RhAl (Pm-3m), B trapped at a vacancy of Rh, B next to 8 Al and 6 Rh / r2SCAN (remark: not checked against measurements) / binding energy of interstitial B to the vacancy (positive if they attract, without zero-point energy) 1.41 eV / binding energy of interstitial B to the vacancy (positive if they attract, with zero-point energy) 1.50 eV
cubic Al₃Sc (scandium trialuminide) (Pm3̄m), B trapped at a vacancy of Sc, B coordinated by 4 Al and 1 Sc / r2SCAN+rVV10 on rescaled r2SCAN geometries (remark: not checked against measurements; a site further from the vacancy may bind it more) / binding energy of interstitial B to the vacancy (positive if they attract, without zero-point energy) 0.03 eV / binding energy of interstitial B to the vacancy (positive if they attract, with zero-point energy from r2SCAN) 0.06 eV